First-principles data

## CrPd5P [P4/mmm], Cr_i⁰ defect, cell size N_atoms = 28
PBEsol+DMFT results
largest lasting moment of a d shell in the paramagnet: 4.314 μB
largest instantaneous moment of a d shell: 4.405 μB

## Co4NiSi10 [I4/mmm], Mn_Co defect (site 1 of 2), 12.5% Mn doping
PBEsol+DMFT results
largest lasting moment of a d shell in the paramagnet: 1.094 μB
largest instantaneous moment of a d shell: 1.980 μB

## Mn2Co3Si [Cmmm]
PBEsol+DMFT results
largest lasting moment of a d shell in the paramagnet: 3.497 μB
largest instantaneous moment of a d shell: 3.667 μB

## Zr2PdAu [P4/mmm], neutral Au-on-Pd antisite, 32-atom cell
PBEsol+DMFT results
largest lasting moment of a d shell in the paramagnet: 0.023 μB
largest instantaneous moment of a d shell: 0.774 μB

## CdI2-type SiS2 [P-3m1], Ni_Si defect, 1 out of 9
PBEsol+DMFT results
largest lasting moment of a d shell in the paramagnet: 0.031 μB
largest instantaneous moment of a d shell: 1.029 μB

## rosiaite-type MnSb2O6 (11-20), slab thickness = 7.8 Å
PBEsol+DMFT results
largest lasting moment of a d shell in the paramagnet: 4.860 μB
largest instantaneous moment of a d shell: 4.874 μB

## MgZrRhIn [F-43m]
PBEsol+DMFT results
largest lasting moment of a d shell in the paramagnet: 0.033 μB
largest instantaneous moment of a d shell: 1.194 μB

## HfFeIr2Co2Ga2 [P-4m2]
PBEsol+DMFT results
largest lasting moment of a d shell in the paramagnet: 2.515 μB
largest instantaneous moment of a d shell: 2.741 μB

## Mn2Co2SiGe (11-20) [P-6m2], slab thickness = 4.0 Å
PBEsol+DMFT results
largest lasting moment of a d shell in the paramagnet: 2.911 μB
largest instantaneous moment of a d shell: 3.228 μB

## FeCoGa2 [P4/mmm], neutral Fe vacancy, 32-atom cell
PBEsol+DMFT results
largest lasting moment of a d shell in the paramagnet: 0.974 μB
largest instantaneous moment of a d shell: 1.909 μB

## Sr2RuAgO6 [R3], Ba_Sr defect (6-fold site), 1 out of 8
PBEsol+DMFT results
largest lasting moment of a d shell in the paramagnet: 1.269 μB
largest instantaneous moment of a d shell: 2.027 μB

## Mg2CoH5 [P4/nmm]
PBEsol+DMFT results
largest lasting moment of a d shell in the paramagnet: 0.000 μB
largest instantaneous moment of a d shell: 1.115 μB

## HfVS2Se2 [Cm], v_S⁰ defect (next to 2 Hf and 1 V), cell size N_atoms = 36
PBEsol+DMFT results
largest lasting moment of a d shell in the paramagnet: 1.619 μB
largest instantaneous moment of a d shell: 2.227 μB

## Ti2Pt2Se5Te3 [P3m1], V_Se⁰ defect (site 1 of 5), cell size N_atoms = 36
PBEsol+DMFT results
largest lasting moment of a d shell in the paramagnet: 0.512 μB
largest instantaneous moment of a d shell: 1.572 μB

## CaMnCl6 [C2], sheet, 2 layers
PBEsol+DMFT results
largest lasting moment of a d shell in the paramagnet: 3.232 μB
largest instantaneous moment of a d shell: 3.442 μB

## VW2CN2 [P-6m2], Zr_W defect, 1 out of 8
PBEsol+DMFT results
largest lasting moment of a d shell in the paramagnet: 0.083 μB
largest instantaneous moment of a d shell: 1.699 μB